Computed values

Crystal & Case & Method & Work function of the adsorbate-covered surface [eV] \\
\hline
Ru(0001)-(2×2) with 0.25 ML of O in hcp sites & intact adsorbed butanal, coverage 0.99 per nm² & r2SCAN on r2SCAN+rVV10 geometries & 4.62 \\